Relaxed structures from a DFT study of these cases:
- In on Si's site with added H near the interface of SiO2 on Si(001) (model 3)
- In on Si's site near the interface of SiO2 on Si(001) (model 3)

They can include metastable forms and reference structures, such as a clean host or a free molecule. Learned potentials proposed many of the starting structures, and made any amorphous part.

A periodic cell (H7InO69Si132, charge -2), relaxed in HSE06:
209
Lattice="10.8886 0 0 0 10.8886 0 0.5359 0.1607 30.0152" pbc="T T T"
O 2.822 8.192 0.157
O 8.318 2.715 0.251
Si 4.402 4.125 0.637
Si 1.669 7.101 0.617
Si 3.935 9.315 0.643
Si 1.297 1.282 0.718
Si 9.152 9.114 0.748
Si 7.248 1.574 0.778
Si 9.437 3.779 0.839
Si 7.465 7.39 0.78
Si 2.83 5.421 1.859
Si 5.586 8.214 1.949
Si 2.829 0.029 1.979
Si 8.332 5.526 1.97
Si 0.097 8.21 1.968
Si 5.671 2.777 2.052
Si 8.301 10.853 2.095
Si 0.051 2.617 2.17
Si 4.228 1.389 3.328
Si 1.494 4.089 3.319
Si 4.231 6.769 3.268
Si 6.985 4.17 3.386
Si 9.722 6.796 3.377
Si 1.457 9.566 3.35
Si 6.848 9.572 3.41
Si 9.635 1.272 3.515
Si 2.856 8.156 4.633
Si 2.858 2.742 4.689
Si 8.292 2.746 4.743
Si 0.17 5.437 4.732
Si 5.568 5.469 4.715
Si 8.285 8.171 4.687
Si 5.536 0.046 4.76
Si 0.147 10.85 4.81
Si 1.503 1.38 6.084
Si 6.918 1.405 6.095
Si 4.218 4.097 6.063
Si 9.677 4.08 6.083
Si 1.527 6.818 6.06
Si 6.936 6.82 6.072
Si 4.177 9.52 6.054
Si 9.635 9.5 6.104
Si 11.017 2.719 7.446
Si 5.565 2.751 7.443
Si 8.302 5.443 7.421
Si 2.874 5.459 7.43
Si 0.138 8.15 7.427
Si 5.559 8.178 7.417
Si 2.842 10.889 7.427
Si 8.289 10.913 7.43
Si 4.204 1.372 8.771
Si 9.647 1.367 8.822
Si 1.506 4.082 8.765
Si 6.944 4.092 8.8
Si 4.225 6.818 8.815
Si 9.677 6.786 8.779
Si 1.48 9.533 8.79
Si 6.912 9.553 8.761
Si 2.852 2.726 10.13
Si 11.049 5.425 10.124
Si 8.288 8.175 10.073
Si 5.552 10.909 10.121
Si 8.281 2.732 10.188
Si 5.594 5.446 10.164
Si 2.841 8.186 10.163
Si 11.022 10.888 10.164
Si 1.506 1.371 11.512
Si 6.852 1.372 11.519
Si 4.205 4.079 11.496
Si 9.701 4.097 11.501
Si 1.513 6.77 11.508
Si 6.978 6.836 11.477
Si 9.627 9.501 11.466
Si 4.192 9.587 11.514
Si 8.382 5.517 12.807
Si 10.966 8.098 12.809
Si 5.589 8.208 12.792
Si 8.231 10.848 12.791
Si 5.449 2.681 12.894
Si 11.104 2.78 12.859
Si 2.87 5.409 12.889
Si 2.821 10.903 12.941
Si 9.663 1.309 14.02
Si 1.429 9.417 14.127
Si 4.255 6.889 14.166
Si 6.932 9.486 14.227
Si 1.723 3.92 14.298
Si 9.695 6.774 14.278
Si 4.183 1.345 14.353
In 6.938 4.141 14.369
Si 10.9 10.76 15.363
Si 0.277 5.347 15.458
Si 2.821 8.148 15.496
Si 8.517 2.588 15.573
Si 8.292 8.148 15.614
Si 5.654 10.893 15.617
Si 5.664 5.869 15.73
O 1.06 0.882 16.112
Si 3.599 2.508 16.357
Si 10.202 3.675 16.748
Si 1.779 6.501 16.841
Si 4.056 9.62 16.812
Si 7.337 1.133 16.914
Si 9.402 9.744 16.872
Si 4.24 4.638 16.973
H 4.591 1.684 17.15
Si 0.842 2.023 17.239
Si 6.916 7.165 17.28
O 2.371 2.455 17.493
O 2.913 5.49 17.454
H 3.128 10.536 17.532
O 8.312 10.815 17.486
H 9.77 4.1 18.093
O 6.818 2.062 18.175
O 1.076 7.182 18.156
O 10.03 8.99 18.194
O 5.143 4.249 18.305
Si 5.405 8.585 18.373
O 11.068 1.234 18.518
Si 6.394 3.437 18.902
Si 10.646 7.68 18.908
O 7.671 4.443 19.014
O 9.578 6.46 18.983
Si 8.008 6.035 19.133
O 5.949 9.874 19.269
O 4.771 7.571 19.529
Si 10.885 1.258 20.1
O 5.919 3.038 20.393
O 11.081 8.147 20.407
O 9.315 1.216 20.55
O 0.686 2.603 20.65
O 7.729 6.372 20.731
O 0.68 10.802 20.719
O 4.629 0.781 20.843
Si 5.634 10.412 20.753
O 3.29 3.005 20.981
Si 4.572 7.683 21.124
Si 4.735 2.348 21.22
Si 10.931 9.451 21.336
O 1.592 4.964 21.407
O 7.024 10.899 21.405
Si 1.805 3.344 21.525
O 3.048 7.269 21.482
Si 8.588 0.246 21.625
O 4.928 9.202 21.58
O 9.347 9.707 21.598
O 5.517 6.692 21.981
Si 7.019 6.138 22.158
Si 2.328 6.085 22.302
O 6.99 4.582 22.64
O 5.19 2.561 22.769
O 0.766 9.19 22.755
O 1.567 2.805 23.032
O 8.757 0.907 23.088
O 3.461 5.27 23.123
O 1.332 6.717 23.403
O 7.717 6.975 23.368
Si 6.202 3.521 23.581
H 2.019 3.228 23.765
Si 0.664 8.09 23.92
O 10.027 7.772 24.27
O 7.21 2.572 24.416
Si 8.08 1.213 24.503
Si 3.921 5.128 24.646
O 5.34 4.372 24.662
Si 8.588 7.241 24.697
O 7.158 10.83 24.954
O 1.375 8.646 25.245
O 2.749 4.219 25.314
O 4.047 6.575 25.337
O 9.297 1.457 25.541
O 8.743 5.847 25.526
O 7.953 8.389 25.661
O 5.436 8.828 25.741
Si 6.875 9.567 25.933
H 2.837 10.614 25.86
O 0.756 2.694 26.155
Si 4.534 7.661 26.429
Si 2.14 9.448 26.415
Si 10.153 2.248 26.644
Si 2.032 3.575 26.605
O 9.367 3.633 26.982
Si 8.977 5.21 26.993
O 3.234 8.405 27.044
O 3.12 2.632 27.331
O 5.308 4.145 27.421
O 6.915 10.182 27.438
O 5.382 6.827 27.54
O 1.079 9.967 27.523
O 1.615 4.784 27.58
O 10.185 6.04 27.712
O 5.359 1.444 27.756
O 7.601 5.379 27.815
O 10.355 1.199 27.868
Si 4.567 2.826 28.019
Si 6.021 5.445 28.101
Si 6.145 0.233 28.508
Si 0.579 5.526 28.568
Si 11.027 10.775 28.564
O 9.928 9.754 29.182
O 1.393 6.711 29.3
O 5.099 10.195 29.319
H 7.716 7.309 29.362
O 7.21 0.939 29.483
O 4.401 3.137 29.595
O 10.908 4.444 29.614
O 5.772 5.354 29.702
H 2.379 2.38 29.753
O 0.981 0.348 29.854
